Calculated properties

Within HSE06 on r2SCAN geometries, a Ga atom (bonded to 5 O; 3.65 Å from the defect) at an O vacancy holding one H (charge +1; as H on metal; the missing O was bonded to 3 Ga; nearest metals Ga at 1.8 Å, Ga at 1.9 Å, Ga at 2.8 Å, Ga at 3.5 Å and Ga at 3.7 Å) in amorphous oxide of Ga and Zn in the atomic ratio 2:1 (remark: such values missed their lab check; a learned potential made the glass; includes a lasting rearrangement of the glass; the sign means little, as η is near 1) is found to have a ⁷¹Ga quadrupolar coupling constant C_Q of -17.5 MHz.
Within HSE06 on r2SCAN geometries, a Ga atom (bonded to 4 O; 2.84 Å from the defect) at interstitial H (charge +1; as a hydroxyl; nearest metals In at 2.5 Å, Zn at 2.5 Å, Zn at 2.5 Å, Ga at 2.8 Å and Zn at 3.1 Å) in a-InGaZnO4 (remark: such values missed their lab check; a learned potential made the glass) is found to have a ⁷¹Ga quadrupolar coupling constant C_Q of 15.6 MHz.
Within r2SCAN with semicore states, a Ga atom (bonded to 4 O at 1.82 to 1.89 Å) in amorphous In-Ga-Zn oxide (In:Ga:Zn = 1:2:1) (defect-free, quenched sample 5) (remark: such values missed their lab check; a learned potential made the glass) is found to have a ⁷¹Ga quadrupolar coupling constant C_Q of 21.3 MHz.
A Ga atom (bonded to 4 O; 3.12 Å from the defect) at an O vacancy (charge +2; the missing O was bonded to 3 Ga; nearest metals Ga at 2.1 Å, Ga at 2.2 Å, Ga at 3.0 Å, Ga at 3.1 Å and Ga at 3.3 Å) in a-Ga2O3 was studied in HSE06 on r2SCAN geometries (remark: such values missed their lab check; a learned potential made the glass), where its ⁷¹Ga quadrupolar coupling constant C_Q equals -17.3 MHz.
A Ga atom (neighbours O at 1.85, 1.91 and 1.93 Å; H at 1.57 Å; nearest metal Ga at 3.00 Å; 1.57 Å from the defect) at an O vacancy holding one H (charge +1; as H on metal; the missing O was bonded to 1 In and 2 Ga; nearest metals Ga at 1.9 Å, In at 2.3 Å, Ga at 2.8 Å, In at 3.5 Å and In at 3.6 Å) in amorphous oxide of In and Ga in the atomic ratio 1:1 was studied in LAK on r2SCAN geometries (remark: such values missed their lab check; a learned potential made the glass), where its ⁷¹Ga quadrupolar coupling constant C_Q equals -27.6 MHz and its asymmetry parameter η of the electric field gradient tensor equals 0.25.
A Ga atom (bonded to 5 O at 1.87 to 2.01 Å) in a-In–Ga–Zn–O with cation ratio In:Ga:Zn = 1:4:1 (defect-free, quenched sample 5) was studied in r2SCAN with semicore states (remark: such values missed their lab check; a learned potential made the glass), where its ⁷¹Ga quadrupolar coupling constant C_Q equals -15.3 MHz.
A Ga atom (bonded to 4 O at 1.81 to 1.88 Å) (the higher in coupling of 2 such) in amorphous oxide of Ga and Zn in the atomic ratio 1:1 (defect-free, quenched sample 5) was studied in LAK on r2SCAN geometries (remark: such values missed their lab check; a learned potential made the glass), where its ⁷¹Ga quadrupolar coupling constant C_Q equals 15.2 MHz.
Within HSE06 on r2SCAN geometries, a Ga atom (bonded to 4 O; 2.31 Å from the defect) at an O vacancy with one H 5.5 Å away (charge +1; as H on metal; the missing O was bonded to 1 In and 2 Ga; the metals nearest to the vacant site are Ga at 1.8 Å, Ga at 2.1 Å, In at 2.3 Å, Ga at 2.8 Å and Ga at 3.3 Å) in amorphous In-Ga-Zn oxide (In:Ga:Zn = 2:3:1) (remark: such values missed their lab check; a learned potential made the glass) is found to have a ⁷¹Ga quadrupolar coupling constant C_Q of 14.0 MHz.
Within LAK on r2SCAN geometries, a Ga atom (bonded to 4 O; 3.03 Å from the defect) at an O vacancy holding two H (charge 0; as two H on metals; the missing O was bonded to 1 In, 1 Ga and 1 Zn; nearest metals Ga at 1.8 Å, Zn at 1.9 Å, In at 2.2 Å, Ga at 3.2 Å and Ga at 3.5 Å) in a-In–Ga–Zn–O with cation ratio In:Ga:Zn = 3:2:1 (remark: such values missed their lab check; a learned potential made the glass) is found to have a ⁷¹Ga quadrupolar coupling constant C_Q of 21.1 MHz.
A Ga atom (bonded to 4 O; 2.53 Å from the defect) at interstitial H (charge -1; as a hydroxyl; nearest metals Ga at 2.3 Å, Ga at 2.5 Å, Ga at 2.6 Å, Ga at 2.7 Å and Ga at 2.7 Å) in amorphous In-Ga oxide (In:Ga = 1:5) was studied in HSE06 on r2SCAN geometries (remark: such values missed their lab check; a learned potential made the glass; metals trap two of the electrons, and in HSE06 such forms are almost never as stable as charge +1; includes a lasting rearrangement of the glass), where its ⁷¹Ga quadrupolar coupling constant C_Q equals -16.0 MHz.
A Ga atom (bonded to 4 O at 1.84 to 1.86 Å) in amorphous oxide of Ga and Zn in the atomic ratio 5:1 (defect-free, quenched sample 6) was studied in r2SCAN with semicore states (remark: such values missed their lab check; a learned potential made the glass), where its ⁷¹Ga quadrupolar coupling constant C_Q equals 18.1 MHz.
Within LAK on r2SCAN geometries, a Ga atom (neighbours O at 1.84, 1.94, 1.95 and 2.01 Å; H at 1.64 Å; nearest metal Ga at 3.06 Å; 1.64 Å from the defect) at an O vacancy holding one H (charge +1; as H on metal; the missing O was bonded to 1 In and 2 Ga; nearest metals Ga at 1.9 Å, In at 2.2 Å, Ga at 2.3 Å, Ga at 3.1 Å and Ga at 3.7 Å) in amorphous oxide of In and Ga in the atomic ratio 1:2 (remark: such values missed their lab check; a learned potential made the glass; the sign means little, as η is near 1) is found to have a ⁷¹Ga quadrupolar coupling constant C_Q of -6.2 MHz and an asymmetry parameter η of the electric field gradient tensor of 0.96.
Within DFT (r2SCAN), a Ga atom (bonded to 4 O; 2.65 Å from the defect) at an O vacancy (charge +2; the missing O was bonded to 2 Ga and 2 Zn; nearest metals Zn at 2.1 Å, Ga at 2.5 Å, Ga at 2.6 Å, Ga at 2.6 Å and Zn at 2.7 Å) in amorphous oxide of Ga and Zn in the atomic ratio 1:2 (remark: such values missed their lab check; a learned potential made the glass) is found to have a ⁷¹Ga quadrupolar coupling constant C_Q of 23.4 MHz and an asymmetry parameter η of the electric field gradient tensor of 0.21.
A Ga atom (bonded to 5 O at 1.92 to 1.98 Å) in amorphous oxide of In and Ga in the atomic ratio 2:1 (defect-free, quenched sample 8) was studied in LAK on r2SCAN geometries (remark: such values missed their lab check; a learned potential made the glass), where its ⁷¹Ga quadrupolar coupling constant C_Q equals 20.3 MHz.
Within DFT (r2SCAN), a Ga atom (bonded to 4 O; 3.92 Å from the defect) at an O vacancy (charge 0; the missing O was bonded to 4 Zn; nearest metals Zn at 1.6 Å, Zn at 1.8 Å, Zn at 1.8 Å, Zn at 2.9 Å and Zn at 3.1 Å) in a-In–Ga–Zn–O with cation ratio In:Ga:Zn = 1:3:6 (remark: such values missed their lab check; a learned potential made the glass; the sign means little, as η is near 1) is found to have a ⁷¹Ga quadrupolar coupling constant C_Q of -9.6 MHz and an asymmetry parameter η of the electric field gradient tensor of 0.95.
Within DFT (r2SCAN), a Ga atom (bonded to 4 O; 3.92 Å from the defect) at an O vacancy holding one H (charge +1; as H on metal; the missing O was bonded to 3 In and 1 Zn; nearest metals In at 2.2 Å, In at 2.3 Å, Zn at 2.5 Å, In at 2.6 Å and Ga at 3.3 Å) in a-In–Ga–Zn–O with cation ratio In:Ga:Zn = 4:1:1 (remark: such values missed their lab check; a learned potential made the glass) is found to have a ⁷¹Ga quadrupolar coupling constant C_Q of 21.5 MHz and an asymmetry parameter η of the electric field gradient tensor of 0.79.
Within HSE06 on r2SCAN geometries, a Ga atom (bonded to 4 O; 3.69 Å from the defect) at an O vacancy holding two H (charge +2; as one H on metal and a hydroxyl; the missing O was bonded to 1 In, 1 Ga and 2 Zn; nearest metals Zn at 2.0 Å, Zn at 2.0 Å, In at 2.2 Å, Ga at 2.4 Å and Zn at 3.4 Å) in amorphous In-Ga-Zn oxide (In:Ga:Zn = 1:1:2) (remark: such values missed their lab check; a learned potential made the glass) is found to have a ⁷¹Ga quadrupolar coupling constant C_Q of 12.1 MHz.